DFT results

trigonal Mg₃SeTe₂ (P-3m1) by DFT (PBEsol) → stiffness matrix element C13 32.19 GPa, stiffness matrix element C33 98.88 GPa, stiffness matrix element C44 37.34 GPa
monoclinic NiPtGeSi (Pm), +3% biaxial strain in the (100) plane, other dimensions held by DFT (PBEsol) → theoretical electronic band gap 0.0 eV
Ba2SnRuO6 (P4/mmm) by WC (remark: doubtful: it includes the strain energy of another functional's geometry) → formation energy per atom -2.0 eV per atom
monoclinic ZnCdMgO₃ (Cm), -1.5% biaxial strain in the (001) plane by SevenNet-l3i5 (machine-learned potential) → strain energy 2.680 meV atom⁻¹, mean biaxial stress (tension positive) -2.103 GPa